{"compound": "ScAsTe", "space_group": "P4/nmm", "system": "reaction: uptake_O2", "method": "the RPA on a reaction (on r²SCAN's orbitals, with some energies from r²SCAN)", "remark": "with the correction of another form of a product", "exothermicity of O2 uptake (RPA) [eV per molecule]": 9.46}
{"compound": "sulvanite Cu3NbTe4", "space_group": "P-43m", "method": "the RPA on a reaction (on r²SCAN's orbitals)", "exothermicity of O2 uptake (RPA) [eV per molecule]": 5.87}
{"compound": "BiSbTe3", "space_group": "R3m", "method": "the RPA on a reaction (on r²SCAN's orbitals)", "exothermicity of O2 uptake (RPA) [eV per molecule]": 4.34}